Computed values

r²SCAN predicts that a defect pair of a Si dopant on a Zn site and a H interstitial defect (Si_Zn–H_i) in wurtzite ZnO (P6_3mc) (net spin 1 μB at charge +2 and 0 μB at charge +1) (remark: one charge is never the lowest (negative U); the pair isn't bound at some charges; such values missed their lab check) has an effective phonon energy at charge +2, +2/+1 configuration coordinate of 35 meV, a Franck–Condon relaxation energy in charge state +1 after a vertical transition from charge state +2 of 0.86 eV, a Huang–Rhys factor S for relaxation in charge state +1 from the geometry of charge state +2 of 16 and an effective phonon energy at charge +1, +2/+1 configuration coordinate of 50 meV. DD-r2SCAN predicts that In on Sn's site in rutile SnO2 (P42/mnm) (net spin 2 μB at charge +1 and 1 μB at charge 0) (remark: such values missed their lab check) has an effective phonon energy at charge +1, +1/0 configuration coordinate of 26 meV, a Franck–Condon relaxation energy in charge state 0 after a vertical transition from charge state +1 of 1.38 eV, a Huang–Rhys factor S for relaxation in charge state 0 from the geometry of charge state +1 of 41, an effective phonon energy at charge 0, +1/0 configuration coordinate of 29 meV and a FWHM at 0 K of the luminescence from electron capture by a centre of charge +1 of 0.53 eV. r²SCAN predicts that a Mg dopant on a Hf site (Mg_Hf) in HfO2 (Pca2_1) (net spin 1 μB at charge -1 and 0 μB at charge -2) (remark: one charge is never the lowest (negative U); such values missed their lab check) has an effective phonon energy at charge -1, -1/-2 configuration coordinate of 27 meV, a Franck–Condon relaxation energy in charge state -2 after a vertical transition from charge state -1 of 1.18 eV, a Huang–Rhys factor S for relaxation in charge state -2 from the geometry of charge state -1 of 30, an effective phonon energy at charge -2, -1/-2 configuration coordinate of 34 meV and a FWHM at 0 K of the luminescence from electron capture by a centre of charge -1 of 0.55 eV. HSE predicts that Si on Ga's site next to interstitial F in InGaZnO4 (P2/m) (with its cations ordered, net spin 2 μB at charge +2 and 1 μB at charge +1) (remark: the same atoms are lower as another defect; the pair isn't bound at some charges; such values missed their lab check) has an effective phonon energy at charge +2, +2/+1 configuration coordinate of 25 meV, a Franck–Condon relaxation energy in charge state +1 after a vertical transition from charge state +2 of 1.31 eV, a Huang–Rhys factor S for relaxation in charge state +1 from the geometry of charge state +2 of 39, an effective phonon energy at charge +1, +2/+1 configuration coordinate of 30 meV and a FWHM at 0 K of the luminescence from electron capture by a centre of charge +2 of 0.51 eV. r²SCAN gives Sc on Ce's site in ceria (CeO2) (Fm-3m) (net spin 3 μB at charge +2 and 2 μB at charge +1) (remark: the same atoms are lower as another defect; such values missed their lab check) an effective phonon energy at charge +2, +2/+1 configuration coordinate of 26 meV, a Franck–Condon relaxation energy in charge state +1 after a vertical transition from charge state +2 of 1.03 eV, a Huang–Rhys factor S for relaxation in charge state +1 from the geometry of charge state +2 of 29 and an effective phonon energy at charge +1, +2/+1 configuration coordinate of 31 meV. HSE predicts that a vacancy of La in rhombohedral LaAlO3 (R-3c) (net spin 3 μB at charge 0 and 2 μB at charge -1) (remark: the spin is unsure; such values missed their lab check) has an effective phonon energy at charge 0, 0/-1 configuration coordinate of 26 meV, a Franck–Condon relaxation energy in charge state -1 after a vertical transition from charge state 0 of 1.17 eV, a Huang–Rhys factor S for relaxation in charge state -1 from the geometry of charge state 0 of 32 and an effective phonon energy at charge -1, 0/-1 configuration coordinate of 30 meV. DD-r2SCAN gives a defect pair of a Ca dopant on a Ga site and a Si dopant on a Ga site (Ca_Ga–Si_Ga) in wurtzite GaN (net spin 1 μB at charge +1 and 0 μB at charge 0) (remark: such values missed their lab check) an effective phonon energy at charge +1, +1/0 configuration coordinate of 32 meV, a Franck–Condon relaxation energy in charge state 0 after a vertical transition from charge state +1 of 0.68 eV, a Huang–Rhys factor S for relaxation in charge state 0 from the geometry of charge state +1 of 17, an effective phonon energy at charge 0, +1/0 configuration coordinate of 35 meV and a FWHM at 0 K of the luminescence from electron capture by a centre of charge +1 of 0.42 eV. HSE gives a native O interstitial (O_i) in hexagonal La2O3 (P-3m1) (net spin 1 μB at charge +1 and 0 μB at charge 0) (remark: one charge is never the lowest (negative U); such values missed their lab check) an effective phonon energy at charge +1, +1/0 configuration coordinate of 22 meV, a Franck–Condon relaxation energy in charge state 0 after a vertical transition from charge state +1 of 1.28 eV, a Huang–Rhys factor S for relaxation in charge state 0 from the geometry of charge state +1 of 43, an effective phonon energy at charge 0, +1/0 configuration coordinate of 26 meV and a FWHM at 0 K of the luminescence from electron capture by a centre of charge +1 of 0.49 eV. HSE predicts that an Al dopant on a Si site (Al_Si) in 4H-SiC (P6_3mc) (on the hexagonal site of Si, net spin 1 μB at charge 0 and 0 μB at charge -1) (remark: such values missed their lab check) has an effective phonon energy at charge 0, 0/-1 configuration coordinate of 42 meV. HISS gives Y on Ge's site in rutile GeO2 (P42/mnm) (net spin 1 μB at charge 0 and 0 μB at charge -1) (remark: such values missed their lab check) an effective phonon energy at charge 0, 0/-1 configuration coordinate of 30 meV, a Franck–Condon relaxation energy in charge state -1 after a vertical transition from charge state 0 of 1.59 eV, a Huang–Rhys factor S for relaxation in charge state -1 from the geometry of charge state 0 of 41, an effective phonon energy at charge -1, 0/-1 configuration coordinate of 34 meV and a FWHM at 0 K of the luminescence from electron capture by a centre of charge 0 of 0.62 eV. r²SCAN predicts that a F interstitial defect (F_i) in alpha-quartz SiO2 (net spin 0 μB at charge +1 and 1 μB at charge 0, in a metastable form at charge 0) (remark: the same atoms are lower as another defect; such values missed their lab check) has an effective phonon energy at charge +1, +1/0 configuration coordinate of 58 meV, a Franck–Condon relaxation energy in charge state 0 after a vertical transition from charge state +1 of 3.95 eV, a Huang–Rhys factor S for relaxation in charge state 0 from the geometry of charge state +1 of 92, an effective phonon energy at charge 0, +1/0 configuration coordinate of 40 meV and a FWHM at 0 K of the luminescence from electron capture by a centre of charge +1 of 1.48 eV. HSE predicts that a vacancy on the Ti sublattice (V_Ti) in rutile TiO2 (P4_2/mnm) (net spin 2 μB at charge 0 and 1 μB at charge -1) (remark: one charge is never the lowest (negative U); one vibration describes it poorly; depends on the cell's size; such values missed their lab check) has an effective phonon energy at charge 0, 0/-1 configuration coordinate of 19 meV, a Huang–Rhys factor S for relaxation in charge state -1 from the geometry of charge state 0 of 55 and an effective phonon energy at charge -1, 0/-1 configuration coordinate of 28 meV.